Simulation summary

When hexagonal YRh6Si3B [P-6m2] is calculated with DFT-PBEsol, the mass density is 8.92 g/cm³ and the DOS at EF is 0.40 per eV per atom.

Measurements on Sc2O3 (Ia-3) find a band gap of 5.7 eV. We ran DD-r2SCANH on rhombohedral Sc2O3 [R-3c] and found that its calculated E_gap is 6.96 eV.

When Tl2Ba2CuO6 (I4/mmm) is measured, the density is 8.06 g/cm³. We ran DFT-PBEsol on Tl-2201 (Tl2Ba2CuO6) [I4/mmm] and found that its mass density is 8.16 g/cm³ and its DOS at EF is 0.12 per eV per atom.

When NaAsS2 [Cc] is calculated with DFT-r2SCAN, the E_f is -0.72 eV atom⁻¹.